{"formula": "adsorbed CH3CHC on Ru(10-15)", "xc": "rev-vdW-DF2", "minimum bond length from adsorbed-species carbon to surface ruthenium [Å]": 2.04, "minimum bond length from adsorbed-species hydrogen to surface ruthenium [Å]": 1.93, "longest intra-adsorbate C-C bond length [Å]": 1.51, "d_max(C-H) within the adsorbate [Å]": 1.19}